Within r2SCAN+rVV10, the reaction O-H* + TaF5 → O-TaF4* + HF (first ligand exchange) on hydroxylated α-Al2O3(0001), with 15.3 bridging OH per nm² (simulation box cross-sectional area: 1.37 nm2) is found to have an equilibrium length of the product's newly created Ta-O bond of 1.92 angstrom.